crystal & space group & theory & remark & formation energy from the elements [eV/atom] \\
\hline
rhombohedral Al$_4$BAs$_3$P$_2$ & R3m & DFT (LDA) & doubtful: it includes the strain energy of another functional's geometry & -0.33 \\
Sn3Se4Te2 & P3m1 & rVV10 & - & -0.21 \\